When Rh$_3$Cu$_2$Ag$_2$ intermetallic [Amm2] is calculated with PBEsol, the mean atomic volume is 13.9 Å^3/atom.